DFT results

optB88-vdW//rev-vdW-DF2 gives dissociation of adsorbed CH₃CHC into adsorbed CH₂CHC and an adsorbed H atom on Si-terminated PtSi(011) (axes b < a < c) (remark: the same calculation in rev-vdW-DF2 missed its lab check; the surface itself rearranges) a reaction barrier measured from the adsorbed reactant of 0.97 eV. RPBE//rev-vdW-DF2 predicts that the reaction CoO(iPr-amd)* → Co(iPr-amd)* + O* on Co(0001) (iPr-amd: N,N'-diisopropylacetamidinate) (remark: the saddle has no imaginary mode on a rigid slab; the barrier may be far too high, as the path may not begin at the reactant's lowest pose) has a reaction barrier measured from the adsorbed reactant of 1.13 eV. r2SCAN+rVV10//rev-vdW-DF2 gives the reaction cyclo[CH(O)CHCHCHCH]* → (Cp)* + O* on Mo(110) (remark: the same calculation in rev-vdW-DF2 missed its lab check) a reaction barrier measured from the adsorbed reactant of 0.23 eV. r2SCAN+rVV10//rev-vdW-DF2 predicts that the reaction CH2N* → CH2* + N* on Ru(10-11) (remark: the same calculation in rev-vdW-DF2 missed its lab check) has a reaction barrier measured from the adsorbed reactant of 1.21 eV. RPBE//rev-vdW-DF2 gives the SiCl₃* ⟶ SiCl₂* + Cl* dissociation on the mixed Ru/Si-terminated (110) facet of RuSi (CsCl type) (remark: the saddle is mainly another motion than the bond's breaking) a reaction barrier measured from the adsorbed reactant of 0.81 eV. RPBE//rev-vdW-DF2 gives the elementary step CH₂NH* + * → CH₂* + NH* on Al-terminated RuAl(100) a reaction barrier measured from the adsorbed reactant of 1.43 eV and a transition-state energy referenced to the vapor-phase reactant of 0.25 eV. optB88-vdW//rev-vdW-DF2 gives the reaction CH2CH* → CH2C* + H* on Si-terminated IrSi(011) (axes b < a < c) (remark: the same calculation in rev-vdW-DF2 missed its lab check) a reaction barrier measured from the adsorbed reactant of 1.36 eV. r2SCAN+rVV10//rev-vdW-DF2 gives CH₂CO(a) → CH₂C(a) + O(a) on the Ni(111) facet (remark: the same calculation in rev-vdW-DF2 missed its lab check) a reaction barrier measured from the adsorbed reactant of 1.07 eV and a transition-state energy referenced to the vapor-phase reactant of -0.58 eV. optB88-vdW//rev-vdW-DF2 predicts that *CNH₂ → *CNH + *H on TaSi₂(101̄2) (Si-terminated) (remark: the same calculation in rev-vdW-DF2 missed its lab check; the surface itself rearranges) has a reaction barrier measured from the adsorbed reactant of 1.01 eV. optB88-vdW//rev-vdW-DF2 predicts that cyclo[CH₂CH₂CH₂CHCH](ads) → cyclo[CH₂CH₂CHCHCH](ads) + H(ads) over Si-terminated Mo₃Si (110) (remark: the same calculation in rev-vdW-DF2 missed its lab check) has a reaction barrier measured from the adsorbed reactant of 0.84 eV and a transition-state energy referenced to the vapor-phase reactant of -0.01 eV. RPBE//rev-vdW-DF2 predicts that the reaction IrH(CO)* → Ir(CO)* + H* on Ir(111) has a reaction barrier measured from the adsorbed reactant of 0.30 eV. optB88-vdW//rev-vdW-DF2 gives the reaction CNH* → NH* + C* on N/Ti-terminated TiN(100) (remark: the same calculation in rev-vdW-DF2 missed its lab check) a reaction barrier measured from the adsorbed reactant of 1.45 eV. RPBE//rev-vdW-DF2 gives the reaction CoCp2* → Co(cyclo[CCHCHCHCH])(Cp)* + H* on Al/Co-terminated CoAl(110) (remark: the program warned about an electronic state; the reactant is unbound in this method, so this means little) a reaction barrier measured from the adsorbed reactant of 0.10 eV. optB88-vdW//rev-vdW-DF2 gives *N(CH₃)₃ → *CH₃N(CH₂)CH₃ + *H on Al₃Ta(110) (Al-terminated) (remark: the same calculation in rev-vdW-DF2 missed its lab check) a reaction barrier measured from the adsorbed reactant of 1.57 eV and a transition-state energy referenced to the vapor-phase reactant of 0.43 eV. optB88-vdW//rev-vdW-DF2 gives the reaction Al(CH3)3* → Al(CH3)2* + CH3* on Al/Sc-terminated Al3Sc(111) precovered with 10.3 Sc per nm² (1.16 nm² cell) (remark: the same calculation in rev-vdW-DF2 missed its lab check on clean surfaces' barriers; the surface itself rearranges; the program warned about an electronic state; the barrier may be too high, as the path starts above the reactants' lowest state) a reaction barrier measured from the adsorbed reactant of 0.52 eV. r2SCAN+rVV10//rev-vdW-DF2 predicts that the reaction RhCl(PF3)2* → Rh(PF3)2* + Cl* on Rh(111) (remark: the same calculation in rev-vdW-DF2 missed its lab check; it probably has a faster way to split; the slab's lower magnetic state isn't used) has a reaction barrier measured from the adsorbed reactant of 0.20 eV and a transition-state energy referenced to the vapor-phase reactant of -3.66 eV.